Calculated properties

With GGA-PBE, we obtain for KLaSn$_2$O$_6$ [P4/mmm] (+2% equibiaxial strain in (110)) a lattice constant a of 4.102 Å, a lattice constant c of 8.407 Å, a density of 6.007 g/cm³, a mean distance to the nearest neighbour of 2.223 Å, a shortest distance from La to its first shell of neighbours of 2.737 Å and a longest distance from La to its first shell of neighbours of 2.948 Å.
Calculations on LiAgGa$_2$S$_4$ [I$\bar{4}$2m] (-1.2% equibiaxial strain in (001)) with GGA-PBEsol yield a lattice constant a of 5.179 Å, a lattice constant c of 11.88 Å, a density of 3.986 g/cm³, a mean distance to the nearest neighbour of 2.322 Å, a shortest distance from Ga to its first shell of neighbours of 2.284 Å and a longest distance from Ga to its first shell of neighbours of 2.284 Å.
With PBE+D3(BJ), we obtain for TaW$_2$MoSe$_8$ [P3m1] a lattice constant a of 3.317 Å, a lattice constant c of 25.42 Å, a density of 8.747 g/cm³, a mean distance to the nearest neighbour of 2.548 Å, a shortest distance from Se to its first shell of neighbours of 2.535 Å and a longest distance from Se to its first shell of neighbours of 2.574 Å.
With GGA-PBEsol, we obtain for In2CS [R-3m] a lattice constant a of 3.550 Å, a lattice constant c of 18.27 Å, a density of 6.836 g/cm³ and a mean distance to the nearest neighbour of 2.478 Å.
Calculations on CTe$_3$O [Cm] with rev-vdW-DF2 yield a lattice constant a of 14.35 Å, a lattice constant b of 3.351 Å, a lattice constant c of 9.482 Å, a density of 6.132 g/cm³, a mean distance to the nearest neighbour of 2.251 Å and a β of the conventional cell of 102.5 °.
Calculations on Al$_2$B$_2$N$_3$Sb [Amm2] (external pressure of 8 GPa) with GGA-PBEsol yield a lattice constant a of 2.881 Å, a lattice constant b of 7.483 Å, a lattice constant c of 9.572 Å, a density of 3.852 g/cm³, a mean distance to the nearest neighbour of 1.638 Å and a shortest distance from B to its first shell of neighbours of 1.430 Å.
With GGA-PBEsol, we obtain for a 2D form of ordered W$_{0.5}$Mo$_{0.5}$Se$_2$ a lattice constant a of 3.271 Å, a lattice constant b of 5.667 Å, a mean distance to the nearest neighbour of 2.520 Å, a height between the outermost atoms of 3.339 Å, a shortest distance from W to its first shell of neighbours of 2.519 Å and a longest distance from W to its first shell of neighbours of 2.524 Å.
Calculations on ordered In$_{0.25}$Ga$_{0.75}$Te$_{0.5}$Se$_{0.5}$ [P3m1] with PBE+D3(BJ) yield a lattice constant a of 3.997 Å, a lattice constant c of 16.41 Å, a density of 5.391 g/cm³, a mean distance to the nearest neighbour of 2.583 Å, a shortest distance from Ga to its first shell of neighbours of 2.458 Å and a longest distance from Ga to its first shell of neighbours of 2.657 Å.
Calculations on La$_2$ScLuO$_6$ [P3m1] with GGA-PBE yield a lattice constant a of 3.752 Å, a lattice constant c of 11.92 Å, a density of 6.785 g/cm³ and a mean distance to the nearest neighbour of 2.247 Å.
Calculations on Ti2NbTa2C5 [R3m] (-0.5% biaxial strain in the (0001) plane) with GGA-PBE yield a lattice constant a of 3.118 Å, a lattice constant c of 38.39 Å, a density of 9.411 g/cm³, a mean distance to the nearest neighbour of 2.202 Å, a shortest distance from C to its first shell of neighbours of 2.177 Å and a longest distance from C to its first shell of neighbours of 2.233 Å.
Calculations on LiPt$_6$Zn [P4/mmm] with GGA-PBEsol yield a lattice constant a of 3.849 Å, a lattice constant c of 7.693 Å, a density of 18.11 g/cm³ and a mean distance to the nearest neighbour of 2.712 Å.
Calculations on Al2AsSb [P3m1] (-3% biaxial strain in the (0001) plane) with r²SCAN yield a lattice constant a of 4.053 Å, a lattice constant c of 20.98 Å, a density of 4.183 g/cm³, a mean distance to the nearest neighbour of 2.502 Å, a shortest distance from Sb to its first shell of neighbours of 2.572 Å and a longest distance from Sb to its first shell of neighbours of 2.661 Å.
With GGA-PBEsol, we obtain for ordered ScIn$_{0.5}$Ga$_{0.5}$O$_3$ [R3] (+2.4% uniaxial deformation along [11$\bar{2}$0]) a lattice constant a of 5.269 Å, a lattice constant c of 14.09 Å, a density of 5.361 g/cm³, a mean distance to the nearest neighbour of 2.021 Å, a shortest distance from In to its first shell of neighbours of 2.129 Å and a longest distance from In to its first shell of neighbours of 2.287 Å.
Calculations on MgMn$_6$P$_4$ [Amm2] with GGA-PBE yield a lattice constant a of 3.316 Å, a lattice constant b of 6.848 Å and a lattice constant c of 11.91 Å.
Calculations on NbWS$_2$Se$_2$ [P$\bar{6}$m2] with PBE+D3(BJ) yield a lattice constant a of 3.273 Å, a lattice constant c of 12.39 Å, a density of 7.207 g/cm³, a mean distance to the nearest neighbour of 2.500 Å, a shortest distance from Nb to its first shell of neighbours of 2.566 Å and a longest distance from Nb to its first shell of neighbours of 2.566 Å.
Calculations on Al$_4$B$_3$P$_7$ [Cm] (+0.5% equibiaxial strain in (001)) with GGA-PBE yield a lattice constant a of 16.00 Å, a lattice constant b of 3.570 Å, a lattice constant c of 8.848 Å, a density of 2.543 g/cm³, a mean distance to the nearest neighbour of 2.118 Å and a shortest distance from Al to its first shell of neighbours of 2.300 Å.
Calculations on CdHgS2 [P3m1] (-2% uniaxial strain along [11-20]) with GGA-PBEsol yield a lattice constant a of 4.158 Å, a lattice constant c of 13.58 Å, a density of 6.256 g/cm³, a mean distance to the nearest neighbour of 2.530 Å, a shortest distance from S to its first shell of neighbours of 2.523 Å and a longest distance from S to its first shell of neighbours of 2.546 Å.
Calculations on W$_3$O$_8$ [Cmmm] (-0.75% equibiaxial strain in (001)) with GGA-PBE yield a lattice constant a of 6.494 Å, a lattice constant b of 10.21 Å, a lattice constant c of 3.815 Å, a density of 8.919 g/cm³, a mean distance to the nearest neighbour of 1.914 Å and a shortest distance from W to its first shell of neighbours of 1.892 Å.
With GGA-PBEsol, we obtain for Ba3ZrSn2O9 [P4/mmm] a lattice constant a of 4.162 Å, a lattice constant c of 12.41 Å, a density of 6.831 g/cm³, a mean distance to the nearest neighbour of 2.241 Å, a shortest distance from Sn to its first shell of neighbours of 2.055 Å and a longest distance from Sn to its first shell of neighbours of 2.081 Å.
Calculations on Pt2Pd3RuSi3 [Pm] (-1.5% uniaxial strain along [100]) with r²SCAN yield a lattice constant a of 6.054 Å, a lattice constant b of 3.707 Å, a lattice constant c of 6.219 Å, a density of 11.43 g/cm³, a mean distance to the nearest neighbour of 2.408 Å and a shortest distance from Si to its first shell of neighbours of 2.343 Å.
Calculations on ZrTi2VSi4 [Pmm2] with GGA-PBEsol yield a lattice constant a of 3.582 Å, a lattice constant b of 7.341 Å, a lattice constant c of 4.560 Å, a density of 4.850 g/cm³, a mean distance to the nearest neighbour of 2.555 Å and a shortest distance from Zr to its first shell of neighbours of 2.707 Å.
Calculations on MgBi [P$\bar{6}$m2] (+1% equibiaxial strain in (0001)) with GGA-PBEsol yield a lattice constant a of 3.683 Å, a lattice constant c of 4.604 Å, a density of 7.162 g/cm³, a mean distance to the nearest neighbour of 3.134 Å, a shortest distance from Bi to its first shell of neighbours of 3.134 Å and a longest distance from Bi to its first shell of neighbours of 3.134 Å.
Calculations on SnSi$_2$CGe$_2$ [P3m1] with GGA-PBEsol yield a lattice constant a of 3.679 Å, a lattice constant c of 19.57 Å, a density of 4.807 g/cm³ and a mean distance to the nearest neighbour of 2.258 Å.
Calculations on NiCuAl$_2$ [P2/m] (+0.5% equibiaxial strain in (001)) with GGA-PBEsol yield a lattice constant a of 4.311 Å, a lattice constant b of 2.724 Å, a lattice constant c of 4.681 Å, a density of 5.737 g/cm³, a mean distance to the nearest neighbour of 2.523 Å and a shortest distance from Cu to its first shell of neighbours of 2.523 Å.
Calculations on RbNi$_2$O$_3$ [P$\bar{1}$] with PBE+U yield a lattice constant a of 5.928 Å, a lattice constant b of 6.008 Å and a lattice constant c of 7.264 Å.
Calculations on ordered InP$_{0.5}$As$_{0.5}$ [P$\bar{4}$m2] (-3% equibiaxial strain in (001)) with GGA-PBE yield a lattice constant a of 4.163 Å, a lattice constant c of 6.262 Å, a density of 5.134 g/cm³, a mean distance to the nearest neighbour of 2.589 Å, a shortest distance from In to its first shell of neighbours of 2.573 Å and a longest distance from In to its first shell of neighbours of 2.637 Å.
With r²SCAN, we obtain for LuYZrTa [Pmm2] (at 8 GPa) a lattice constant a of 3.152 Å, a lattice constant b of 5.014 Å, a lattice constant c of 5.702 Å, a density of 9.878 g/cm³, a mean distance to the nearest neighbour of 3.018 Å and a shortest distance from Zr to its first shell of neighbours of 2.949 Å.
Calculations on CaZn2PAs [P2/m] with GGA-PBEsol yield a lattice constant a of 4.519 Å, a lattice constant b of 3.854 Å, a lattice constant c of 6.142 Å, a density of 4.338 g/cm³, a mean distance to the nearest neighbour of 2.504 Å and a β of the conventional cell of 97.98 °.
Calculations on Pb$_6$S$_3$Se$_2$Te [P4/mmm] (external pressure of 1 GPa) with GGA-PBEsol yield a lattice constant a of 4.271 Å, a lattice constant c of 18.08 Å, a density of 8.182 g/cm³, a mean distance to the nearest neighbour of 2.984 Å, a shortest distance from Se to its first shell of neighbours of 2.957 Å and a longest distance from Se to its first shell of neighbours of 3.020 Å.
Calculations on ZrVS$_2$Se$_2$ [Pm] (+2% uniaxial deformation along [001]) with PBE+D3(BJ) yield a lattice constant a of 5.728 Å, a lattice constant b of 3.465 Å, a lattice constant c of 6.151 Å, a density of 4.954 g/cm³, a mean distance to the nearest neighbour of 2.462 Å and a shortest distance from Se to its first shell of neighbours of 2.534 Å.
With r²SCAN, we obtain for W$_5$MoN$_6$ [Imm2] (+3% equibiaxial strain in (001)) a lattice constant a of 2.940 Å, a lattice constant b of 17.94 Å, a lattice constant c of 4.926 Å, a density of 14.05 g/cm³, a mean distance to the nearest neighbour of 2.158 Å and a shortest distance from Mo to its first shell of neighbours of 2.283 Å.
With GGA-PBEsol, we obtain for W$_2$MoSi$_6$ [C222] a lattice constant a of 4.576 Å, a lattice constant b of 7.934 Å, a lattice constant c of 6.593 Å, a density of 8.771 g/cm³, a mean distance to the nearest neighbour of 2.556 Å and a shortest distance from Mo to its first shell of neighbours of 2.564 Å.